Simulation summary

Q: What does r2SCAN+U give for LaMgCrSnO6 [Pc]?
A: The effective density of valence states at 300 K is 9.6e+19 per cm³, the distance to the next valence band of its spin is 0.00 eV and the distance to the valence top of the other spin is 1.23 eV.

Q: What does r²SCAN give for ZrCuAu2 [Pmmn]?
A: The states at Fermi level with spin-orbit coupling is 0.41 per eV per atom.

Task: estimate the r²SCAN result for RhGeTe [P21/c].
Answer: gap slope with pressure 10.3 meV/GPa, calculated gap slope with log volume -1.20 eV, calculated least direct gap slope with log volume -2.24 eV and hydrostatic bulk modulus 116 GPa

Task: estimate the r²SCAN result for BaCu4S4 [I4/m].
Answer: electrons per atom (filled shells, Ba 5p) 6.0, band centre from the Fermi level (filled shells, Ba 5p) -13.12 eV, electrons per atom (filled shells, Cu 3d) 9.6, band centre from the Fermi level (filled shells, Cu 3d) -2.41 eV, electrons per atom (filled shells, S 3p) 5.1 and band centre from the Fermi level (filled shells, S 3p) -3.59 eV

Task: estimate the r2SCAN+rVV10 result for C2H18F6N8O2Si [P-1].
Answer: calculated least direct gap 5.75 eV

Q: What does r²SCAN give for BaPdPt [Imma]?
A: The mean Bader basin volume (Ba) is 22.3 Å³, the mean Bader basin volume (Pd) is 19.5 Å³ and the mean Bader basin volume (Pt) is 22.3 Å³.

Task: estimate the r²SCAN result for HfCrSb4 [Cm].
Answer: bulk modulus 62 GPa

Task: estimate the r2SCAN+rVV10 result for NbAt2Cl2 [Immm].
Answer: nearest neighbours (Nb–Cl) 2.34 Å and nearest neighbours (Nb–At) 2.84 Å